Calculated properties

DFT-HSE06 gives the H-Ag pair (H_i–Ag_Zn) in zincite (ZnO) (in its lowest form at each charge) (remark: not checked against measurements) a formation energy relative to the unstrained crystal at -1.5% hydrostatic volume strain, defect charge 0 of 176 meV, a formation energy relative to the unstrained crystal at +1.5% hydrostatic volume strain, defect charge 0 of -173 meV, a change in defect formation energy at -2% biaxial strain in the (001) plane for charge state 0 of 200 meV, a change in defect formation energy at +2% biaxial strain in the (001) plane for charge state 0 of -275 meV, a change in defect formation energy at -1% strain under uniaxial stress along [100] for charge state 0, most favorable orientation of 31 meV and a change in defect formation energy at +1% strain under uniaxial stress along [100] for charge state 0, most favorable orientation of -38 meV. rev-vdW-DF2//r2SCAN+rVV10 gives the etch step (*O)2SiF(OH) + HF(g) + NH3(g) → (*O)2SiF2 + H2O(g) + NH3(g) (HF replacing OH, with NH3 as the proton's relay) on amorphous SiO2 with 4.1 OH per nm² (at a site where one Si atom starts bonded to F at 1.59, O at 1.59, O at 1.61, O at 1.63 Å, 1.45 nm² cell) (remark: not checked against measurements; one patch of a glass that a learned potential made; one site of one small amorphous model; the reference surface relaxed to a lower form; the surface is metastable, as it has a lower form) a net reaction energy including product desorption, relative to the separated reactants of -0.20 eV. BEEF-vdW on rev-vdW-DF2 geometries predicts that an ordered monolayer of the carboxylic acid C5H10O2 (R-COOH → RCOO* + ½ H2, R = butyl) on clean Ti(0001) (5.39 molecules per nm², 2 per cell) (remark: this kind of calculation missed its lab check; r2SCAN+rVV10's magnetism here may be an artefact; such changes were mostly too negative; a carboxylate has bent over, and binds through its carbon too; without spin, though the layer may be magnetic) has a change in work function after coating (Δφ) of -1.26 eV. PBEsol on r2SCAN geometries gives the recoil ejection of HfCl from the surface of hydroxylated monoclinic HfO2(001), with 7.6 bridging OH per nm², then modified (OH replaced by Cl: 0.9 per nm²) (kick along the outward normal to the group HfCl as a whole with ligands that it shared with its neighbours, which has 5 Hf-O and 1 Cl-Hf bonds to the surface and whose Hf lies 1.80 Å below the highest atom, 1.06 nm² cell at 0 K) (remark: not checked against measurements) an energy required to fully detach neutral HfCl without re-optimisation of either fragment of 20.14 eV. RPBE//rev-vdW-DF2 gives the reaction IrCl3* → IrCl2* + Cl* on Ir(111) precovered with 7.8 CO per nm² (1.03 nm² cell) (remark: the layer rearranges into a higher form than its reference, and a lower one may exist) an E_TS − E_IS, with the adsorbed reactant as initial state of 0.58 eV, a TS energy vs. gas-phase reactant of -0.19 eV and a difference in gas-referenced transition-state energy between the covered and clean surfaces (covered − clean) of 2.43 eV. HISS predicts that an O vacancy near the interface of amorphous SiO2 on monolayer MoS2 (5.5 Å into the amorphous SiO2 from interface 2, at a site bonded to 2 Si) (remark: one site in one model; shallow levels aren't counted) has a charge state stable throughout the bandgap of single-layer MoS2 of 0.00 e. DFT-HSE06 gives the H-Ti pair (H_i–Ti_Al) in wurtzite AlN (P6_3mc) (net spin 0 μB at charge 0 and 1 μB at charge -1) (remark: such values missed their lab check) a Franck–Condon relaxation energy in charge state 0 after a vertical transition from charge state -1 of 0.77 eV, a S (q = 0, from the q = -1 geometry) of 8.7, an effective phonon energy ħΩ in charge state 0, along the 0/-1 configuration coordinate of 81 meV, a Franck–Condon relaxation energy in charge state -1 after a vertical transition from charge state 0 of 0.77 eV, a S (q = -1, from the q = 0 geometry) of 9.0 and an effective phonon energy ħΩ in charge state -1, along the 0/-1 configuration coordinate of 78 meV. DFT-PBEsol gives P diffusion along the Σ3 (111)[1-10] symmetric tilt grain boundary in fcc Cu (remark: the same calculation in r2SCAN missed its lab check) a Q along [1-10] (formation + migration) of 1.61 eV, a Q along [11-2] (formation + migration) of 1.61 eV, an activation energy in the easiest direction minus the bulk value of -0.03 eV and a lowest grain-boundary diffusion activation energy relative to bulk, including the segregation energy of -0.06 eV. binary-encounter-Bethe (BEB) theory on G0W0 levels//ωB97X-D3(BJ) predicts that gaseous RuCpCl(CO)2 (name: dicarbonylchloro(cyclopentadienyl)ruthenium) (remark: not checked against measurements) has a σ_ion (total, electron impact, 70 eV) of 27.0 Å², a σ_ion (total, electron impact, 100 eV) of 26.5 Å², a σ_ion (total, electron impact, 200 eV) of 21.4 Å², a σ_ion (total, electron impact, 500 eV) of 12.8 Å² and a σ_ion (total, electron impact, 1000 eV) of 7.78 Å². RPBE on r2SCAN geometries predicts that Nb diffusion by exchange with a vacancy in V2AlC (P6_3/mmc) (on Al's site, paired with a vacancy of Al) (remark: not checked against measurements) has a solute–vacancy binding energy (positive = attractive) of -0.01 eV. r2SCAN+rVV10//rev-vdW-DF2 predicts that the surface reaction SiH2_ads → SiH_ads + H_ads on Ti5Si3(0001), Si/Ti termination (remark: not checked against measurements; run without spin, with rev-vdW-DF2's change with spin added; the program warned about an electronic state) has a Δ_rE for separately adsorbed species of -0.90 eV. harmonic transition-state theory on optB88-vdW//rev-vdW-DF2 gives the reaction Ni(CH3C(O)CHC(CH2)O)* → Ni* + CH3C(O)CHC(CH2)O* on Ni/Si-terminated NiSi(010) (axes b < a < c) (remark: the same calculation in rev-vdW-DF2 missed its lab check on barriers) a log10 k_f(200 °C) in s⁻¹ of 11.8, a log10 k_f(300 °C) in s⁻¹ of 12.1, a log10 k_f(400 °C) in s⁻¹ of 12.4 and a log10 of the reverse rate constant in s⁻¹ at 300 °C, per site at unit coverages of 5.2. r2SCAN-D4/SMD//B3LYP-D4 with no outer waters gives the aqueous conversion of [Sn(NH2OH)2(H2O)2]²⁺ (distorted seesaw, singlet, ligand bound by 2 O on N, protonated at amine N ×2) to [Sn(NH2OH)2(H2O)]²⁺ (trigonal pyramidal, singlet, ligand bound by 2 O on N, protonated at amine N ×2) (balanced by liquid water; ligand, in any protonation state: hydroxylamine) (remark: not checked against measurements) a ΔG° at 25 °C of 6.7 kJ mol⁻¹. transition-state theory on r2SCAN+rVV10 gives a single Co adatom on the Ag(110) surface (remark: this method missed its lab check on barriers; the adatom is metastable, as it's lower once it enters or rearranges the surface) a single-path hopping rate in the most favourable direction at 25 °C of 1.2e+07 s⁻¹, a single-path hopping rate in the most favourable direction at 100 °C of 1.4e+08 s⁻¹, a single-path hopping rate in the most favourable direction at 250 °C of 2.3e+09 s⁻¹ and a single-path hopping rate in the most favourable direction at 400 °C of 1.1e+10 s⁻¹. ωB97M-V//ωB97X-D3(BJ) predicts that the protolytic elimination of HF from Pt(NH2)2F4 + NH3 to form Pt(NH2)3F3 in the gas phase has an Eckart tunneling correction factor for the highest transition state at 100 °C of 1.2, an Eckart tunneling correction factor for the highest transition state at 200 °C of 1.1, an Eckart tunneling correction factor for the highest transition state at 300 °C of 1.1 and an Eckart tunneling correction factor for the highest transition state at 400 °C of 1.1. HSE06 ΔSCF on r2SCAN+rVV10 geometries predicts that an O atom (in C4H11O3Ti; bonded to C and Ti, and to Ti of the surface) of the adsorbed product of the step O-Ti(OEt)3* + H2O → O-Ti(OH)(OEt)2* + EtOH (earlier: Ti(OEt)4 monomer binds at O-H and loses OEt as EtOH) on hydroxyl-covered anatase TiO2(001) with a terminal OH density of 4.7 × 10¹⁴ cm⁻² (coverage 0.78 per nm²) (remark: its lab check passed, but had no case like this; the real surface's full reconstruction is left out; the product may have lower forms) has an O 1s BE (vs. E_vac of the adsorbate-free surface, one-point calibration to experiment) of 537.07 eV and an O 1s relative binding energy (substrate line set to zero) of 1.32 eV. RPBE predicts that RhAl (CsCl prototype), Σ3 (112)[1-10] symmetric tilt grain boundary, Mg on Al site (one solute atom per 0.87 nm²) (remark: not checked against measurements) has a Rice-Wang change in work of separation per solute atom, solute at its most stable site on either fracture surface (negative if embrittling) of -0.24 eV. DLPNO-CCSD(T)/CBS//B3LYP-D4 plus ωB97M-V/SMD solvation predicts that H3O⁺-mediated Si–C bond hydrolysis in Si(CH3)(OH)2–CH3 (low-k SiCOH cluster model) in aqueous solution (3 further explicit waters, etchant at 1 mol/L, dissociative path) (remark: this method missed its lab check; probably too high, as the hydronium must stay beside the bond) has a free energy of activation ΔG_act (25 °C, max. rise from reactants or any prior minimum) of 171.1 kJ mol⁻¹ and a base-10 logarithm of the per-bond Eyring rate in s⁻¹ at 25 °C and an etchant concentration of 1 mol L⁻¹ of -17.2. HSE06 on r2SCAN geometries gives a Ga atom (bonded to 4 O; 3.08 Å from the defect) at an O vacancy (charge 0; the missing O was bonded to 2 Ga and 1 Zn; nearest metals Zn at 1.5 Å, Ga at 1.6 Å, Ga at 1.8 Å, Ga at 3.1 Å and Ga at 3.3 Å) in amorphous Ga-Zn mixed oxide with a molar Ga-to-Zn ratio of 2:1 (remark: such values missed their lab check; a learned potential made the glass) a nuclear quadrupole coupling constant C_Q of ⁷¹Ga of -23.5 MHz. PBE0-D3(BJ)//ωB97X-D3(BJ) predicts that the gas-phase dissociative ionization e⁻ + S(OiPr)2 → S(OiPr) + OiPr⁺ (rearranged) + 2 e⁻ (remark: not checked against measurements) has a minimum energy thermochemically required for the reaction at 0 K of 8.28 eV. ωB97M-V//ωB97X-D3(BJ) gives the reactant complex of the gas-phase reaction Al(CH3CH(CH3)O)(CH3)2 + SiF(OSiH3)3 → Al(CH3CH(CH3)O)(CH3)F + Si(CH3)(OSiH3)3 (singlet; second reactant: a molecular model of a fluoride; surface modeled: silica) (remark: not checked against measurements) a H(298 K) − ΣH(free reactants, 298 K) of -96.5 kJ mol⁻¹. optB88-vdW//rev-vdW-DF2 predicts that the reaction Al(iPr-amd)(C2H5)* → Al(iPr-amd)* + C2H5* on Al-terminated NiAl(100) (iPr-amd: N,N'-diisopropylacetamidinate) (remark: this method puts whole depositions too far uphill) has a Δ_rE for separately adsorbed species of -0.01 eV. r2SCAN ΔSCF gives the nearest metal to an H on metal at interstitial H (charge -1) in amorphous In-Zn oxide (In:Zn = 2:1) (remark: not checked against measurements; a learned potential made the glass; without the cell's charged background, about 0.2 eV higher per unit of positive charge; some sites aren't minima in HSE06; some sites include a lasting rearrangement of the glass; most sites probably have a lower form) an In 3d BE shift vs. the defect-free film's In mean (average of 17 In sites) of -0.08 eV, a lowest In 3d binding energy shift among 17 In sites with respect to the In average in the defect-free film of -0.41 eV, an In 3d core-level binding energy shift relative to the In average in the defect-free film (maximum over 17 sites where the atom is In) of 0.23 eV, a relative In 3d binding energy (In mean in the defect-free film set to zero), mean across the 3 sites with 4 O + 1 H coordination of 0.00 eV and a relative In 3d binding energy (In mean in the defect-free film set to zero), mean across the 14 sites with 5 O + 1 H coordination of -0.10 eV. PBEsol on HSE06 geometries gives the Si-Si pair (Si_Y–Si_Y) in cubic Y2O3 (Ia-3) (charge +1, spin 1/2, on the Y site with 6 O at a mean 2.28 Å and the Y site with 6 O at a mean 2.28 Å, about C1 symmetry, nucleus: O with 1 Si at 1.66 Å and 3 Y at 2.56 to 2.81 Å, 2.56 Å from the atom with the most spin) (remark: this charge is never the stable one) a ¹⁷O isotropic hyperfine coupling constant of -29.9 MHz, an anisotropic ¹⁷O hyperfine coupling constant b (A∥ = a + 2b) of -0.94 MHz, an eQV_zz/h at the ¹⁷O nucleus of -3.70 MHz and a N↑ − N↓ in the atom's Voronoi cell of 0.041 electrons. DFT-HSE06 gives an O vacancy with added H near the interface of amorphous HfO2 on amorphous InGaZn4O7 (1.8 Å into the amorphous HfO2 from interface 1) (remark: one site in one model; one charge is only metastable; the passivant doesn't stay bonded at the defect; the defect moves or rebonds away from this site; includes a wider rearrangement of the stack; this method missed its lab check) a +3/+2 trap level above the valence band edge of amorphous InGaZn4O7 of 5.61 eV. r2SCAN+rVV10 gives an unsupported 6-cation-layer Hf0.5Zr0.5O2 (001) slab cleaved from the antipolar Pbca phase (indexed on a 10.0 × 5.2 × 5.1 Å cell, Hf and Zr in alternate planes, bare, doped with 2 Y for Hf and 1 O vacancy per 53 Å² cell, dopants in the outermost cation layer) (remark: not checked against measurements; includes a lasting rearrangement of the host) a mean bond-vector displacement upon doping in cation plane 1 from the face nearest the dopants of 0.74 Å, a mean bond-vector displacement upon doping in cation plane 2 from the face nearest the dopants of 0.33 Å, a mean bond-vector displacement upon doping in cation plane 3 from the face nearest the dopants of 0.12 Å, a mean bond-vector displacement upon doping in cation plane 4 from the face nearest the dopants of 0.03 Å, a mean bond-vector displacement upon doping in cation plane 5 from the face nearest the dopants of 0.02 Å and a mean bond-vector displacement upon doping in cation plane 6 from the face nearest the dopants of 0.01 Å. binary-encounter-Bethe (BEB) theory on G0W0 levels//ωB97X-D3(BJ) gives gaseous GeOBr2 (name: dibromooxogermanium) (remark: this method missed its lab check) a peak total electron-impact ionisation cross-section of 12.6 Å². LAK on r2SCAN geometries predicts that an O atom (bonded to 1 In, 1 Ga and 1 Zn; 3.88 Å from the defect) at interstitial H (charge -1; as H on metal; nearest metals In at 1.9 Å, In at 2.0 Å, Zn at 2.3 Å, Zn at 2.8 Å and In at 3.2 Å) in amorphous In-Ga-Zn-O (In:Ga:Zn = 3:1:2) (remark: such values missed their lab check; a learned potential made the glass; usually not the lowest form at this charge) has an oxygen-17 quadrupolar coupling C_Q of 3.94 MHz. rev-vdW-DF2//r2SCAN+rVV10 predicts that the reaction Sc(tfac)2* + F* → Sc vacancy + ScF(tfac)2(g) (tfac = trifluoroacetylacetonate) at a top Sc atom (originally bonded to 5 F) on ScF3(100) at its fivefold site (1.62 nm² cell) (remark: not checked against measurements; a state may be metastable; includes a rearrangement of the surface; the vacancy's form may be peculiar to r2SCAN+rVV10) has an E_des of the etch product of 4.17 eV. DFT-r2SCAN predicts that Ta diffusion by exchange with a vacancy in MoC (P-6m2) (on Mo's site, paired with a vacancy of Mo) (remark: not checked against measurements) has a solute–vacancy binding energy (positive = attractive) of 0.23 eV. r2SCAN+rVV10 predicts that a C atom (in a molecule with no bond to the surface; bonded to 2 C and 2 Co) of intact adsorbed dicobalt hexacarbonyl tert-butylacetylene on β-Si3N4(0001) slab terminated by 6.0 NH2 and 6.0 NH per square nanometer of surface (coverage 0.67 per nm²) has a smallest bond length d(C–C) of 1.34 Å, a longest C–C bond length of 1.50 Å, a d(C–Co) of 1.97 Å and a z − z(top heavy atom of the adsorbate-free surface) of 3.4 Å. HSE06 on r2SCAN geometries predicts that an In atom (bonded to 5 O; 3.20 Å from the defect) (the higher in coupling of 2 such) at interstitial H (charge -1; as H on metal; nearest metals In at 1.8 Å, In at 2.0 Å, In at 3.1 Å, In at 3.2 Å and In at 3.2 Å) in amorphous In2O3 (remark: such values missed their lab check, which had only other elements; a learned potential made the glass; usually not the lowest form at this charge) has a ¹¹⁵In nuclear quadrupole coupling constant (C_Q) of 127 MHz.